Calculated properties

| Formula | System | Method | Remark | Energy relative to AbBcBbA BcCaCcB stacking [meV per unit cell] | Spacing of the atomic planes bounding the van der Waals gap [Å] |
|---|---|---|---|---|---|
| parallel bilayer of MoSi2N4 in AbBcBbA AbBcBbA stacking | stacking order: bottom → top, anions: uppercase | rev-vdW-DF2 | not checked against measurements; sensitive to the choice of valence shells | 56.58 | 3.474 |
| parallel bilayer of WSi2N4 in AbBcBbA AbBcBbA stacking | stacking order: bottom → top, anions: uppercase | optB86b-vdW | not checked against measurements; sensitive to the choice of valence shells | 58.87 | 3.470 |